| Compound | Case | Functional | Remark | Result |
|---|---|---|---|---|
| protonolysis reaction In(CH3)3 + CH3C(O)OH → In(CH3C(O)O)(CH3)2 + CH4 in the gas phase | - | PW6B95-D3(BJ)//ωB97X-D3(BJ) | - | ΔH_rxn at 298 K -164.1 kJ/mol |
| the gas-phase oxygen transfer Ru(cymene) + N2O → RuO(cymene) + N2 | cymene: p-cymene | r2SCAN-D4//ωB97X-D3(BJ) (ωB97X-V for some structures) | the same calculation in ωB97M-V missed its lab check on transition metals' reaction enthalpies | ΔH_rxn at 298 K -341.5 kJ/mol |
| gas-phase insertion reaction of SiCl2 with VOCl3 giving VO(SiCl3)Cl2 | - | r2SCAN-D4//ωB97X-D3(BJ) | the same calculation in ωB97M-V missed its lab check on transition metals' reaction enthalpies; a species has a lower, rearranged form | ΔH_rxn at 298 K -120.9 kJ/mol |
| ligand exchange between ReCl5 and SiH3N(CH3)2 to give Re(N(CH3)2)Cl4 and SiH3Cl in the gas phase | - | PW6B95-D3(BJ)//ωB97X-D3(BJ) | not checked against measurements; strong spin-orbit coupling is left out | ΔH_rxn at 298 K -98.8 kJ/mol |
| the gas-phase protolysis SiH3OCH3 + H2 → SiH4 + CH3OH | - | PW6B95-D3(BJ)//ωB97X-D3(BJ) | - | ΔH_rxn at 298 K 74.9 kJ/mol |
| homogeneous gas reaction in which BBr3 and SiH2Cl2 swap ligands to yield BHBr2 and SiHBrCl2 | - | PW6B95-D3(BJ)//ωB97X-D3(BJ) | not checked against measurements | ΔH_rxn at 298 K -25.2 kJ/mol |
| gas-phase reaction Ir(hfac)(CO) + CH3OH → IrH(CH3O)(hfac)(CO) | hfac: hexafluoroacetylacetonate | ωB97M-V//ωB97X-D3(BJ) | this method missed its lab check on transition metals' reaction enthalpies | ΔH_rxn at 298 K -124.2 kJ/mol; reaction Gibbs free energy (T = 100 °C, p = 1 bar) -60.8 kJ/mol; reaction Gibbs free energy (T = 200 °C, p = 1 bar) -43.3 kJ/mol; reaction Gibbs free energy (T = 300 °C, p = 1 bar) -26.1 kJ/mol; reaction Gibbs free energy (T = 400 °C, p = 1 bar) -8.9 kJ/mol |
| the gas-phase protolysis MoHCp(CO)3 + HCOOH → Mo(HCOO)Cp(CO)3 + H2 | - | PW6B95-D3(BJ)//ωB97X-D3(BJ) | the same calculation in ωB97M-V missed its lab check on transition metals' reaction enthalpies | ΔH_rxn at 298 K 13.1 kJ/mol |
| homogeneous gas reaction in which InH2Cl and SiH4 swap ligands to yield InH3 and SiH3Cl | - | ωB97M-V//ωB97X-D3(BJ) | not checked against measurements | ΔH_rxn at 298 K 36.3 kJ/mol; reaction Gibbs free energy (T = 100 °C, p = 1 bar) 36.6 kJ/mol; reaction Gibbs free energy (T = 200 °C, p = 1 bar) 36.7 kJ/mol; reaction Gibbs free energy (T = 300 °C, p = 1 bar) 36.7 kJ/mol; reaction Gibbs free energy (T = 400 °C, p = 1 bar) 36.7 kJ/mol |
| gas-phase ligand exchange Ir(EtCp)(CO)2 + AlH3 → IrH(CO)2 + AlH2(EtCp) | - | PBE0-D3(BJ)//ωB97X-D3(BJ) | not checked against measurements | ΔH_rxn at 298 K 109.1 kJ/mol |
| homogeneous gas reaction in which SiHF3 and AlH3 swap ligands to yield SiH2F2 and AlH2F | - | PW6B95-D3(BJ)//ωB97X-D3(BJ) | not checked against measurements | ΔH_rxn at 298 K -29.9 kJ/mol |
| gas-phase oxidative addition Ir(MeCp) + Cl2 → Ir(MeCp)Cl2 | - | PW6B95-D3(BJ)//ωB97X-D3(BJ) | the same calculation in ωB97M-V missed its lab check on transition metals' reaction enthalpies; strong spin-orbit coupling is left out | ΔH_rxn at 298 K -588.2 kJ/mol |
| the gas-phase oxidative addition Ir(hfac)(CO)2 + HI → IrH(hfac)I(CO)2 | hfac: hexafluoroacetylacetonate | PBE0-D3(BJ)//ωB97X-D3(BJ) | the same calculation in ωB97M-V missed its lab check on transition metals' reaction enthalpies; the path may end in a higher isomer of the product | ΔH_rxn at 298 K -67.1 kJ/mol |
| the gas-phase abstraction RhCl(CO)2 + GeH3 → Rh(CO)2 + GeH3Cl | - | PBE0-D3(BJ)//ωB97X-D3(BJ) | the same calculation in ωB97M-V missed its lab check on transition metals' reaction enthalpies | ΔH_rxn at 298 K -42.0 kJ/mol |
| gas-phase insertion reaction of GeH2 with TiCl4 giving Ti(GeH2Cl)Cl3 | - | r2SCAN-D4//ωB97X-D3(BJ) | the same calculation in ωB97M-V missed its lab check on transition metals' reaction enthalpies; the bond is only partly broken in the product | ΔH_rxn at 298 K -103.2 kJ/mol |
| isolated-molecule (gas-phase) reaction Al(N(CH3)2)3 + CH3SH → Al(N(CH3)2)2(CH3S) + HN(CH3)2 | - | r2SCAN-D4//ωB97X-D3(BJ) | - | ΔH_rxn at 298 K -18.1 kJ/mol |
| Cu(acac) + Si2H6 → Cu(SiH3)2(acac) (oxidative addition, gas phase) | acac: acetylacetonate | PBE0-D3(BJ)//ωB97X-D3(BJ) | the same calculation in ωB97M-V missed its lab check on transition metals' reaction enthalpies; the bond is only partly broken in the product | ΔH_rxn at 298 K -89.8 kJ/mol |
| the gas-phase protolysis IrCl3 + (CH3)2NNH2 → Ir(CH3N(CH3)NH)Cl2 + HCl | - | CCSD(T)//ωB97X-D3(BJ) | the same calculation in ωB97M-V missed its lab check on transition metals' reaction enthalpies; strong spin-orbit coupling is left out | ΔH_rxn at 298 K -109.8 kJ/mol |
| homogeneous gas reaction in which RuF5 and Al(C2H5)3 swap ligands to yield Ru(C2H5)F4 and Al(C2H5)2F | - | r2SCAN-D4//ωB97X-D3(BJ) | not checked against measurements | ΔH_rxn at 298 K -307.3 kJ/mol |
| oxidative addition [Rh(Me-amd)(CO)] + HF → [RhH(Me-amd)F(CO)] in the gas phase | Me-amd: N,N'-dimethylacetamidinate | ωB97M-V//ωB97X-D3(BJ) | this method missed its lab check on transition metals' reaction enthalpies | ΔH_rxn at 298 K -58.6 kJ/mol; reaction Gibbs free energy (T = 100 °C, p = 1 bar) -5.9 kJ/mol; reaction Gibbs free energy (T = 200 °C, p = 1 bar) 8.4 kJ/mol; reaction Gibbs free energy (T = 300 °C, p = 1 bar) 22.7 kJ/mol; reaction Gibbs free energy (T = 400 °C, p = 1 bar) 36.9 kJ/mol |
| RuCl4 + CH3 → RuCl3 + CH3Cl (abstraction, gas phase) | - | CCSD(T)//ωB97X-D3(BJ) | the same calculation in ωB97M-V missed its lab check on transition metals' reaction enthalpies; a ground state's spin is unsure | ΔH_rxn at 298 K -118.1 kJ/mol |
| the gas-phase oxidative addition Rh(MeCp) + CH3CH2I → Rh(C2H5)(MeCp)I | - | PW6B95-D3(BJ)//ωB97X-D3(BJ) | the same calculation in ωB97M-V missed its lab check on transition metals' reaction enthalpies | ΔH_rxn at 298 K -260.1 kJ/mol |
| homogeneous gas reaction in which HfHF3 and SiH4 swap ligands to yield HfH2F2 and SiH3F | - | PW6B95-D3(BJ)//ωB97X-D3(BJ) | not checked against measurements | ΔH_rxn at 298 K 108.0 kJ/mol |
| gas-phase reaction W(OH)2Br3 + H2O → W(OH)3Br2 + HBr | - | PW6B95-D3(BJ)//ωB97X-D3(BJ) | the same calculation in ωB97M-V missed its lab check on transition metals' reaction enthalpies; strong spin-orbit coupling is left out | ΔH_rxn at 298 K 16.2 kJ/mol |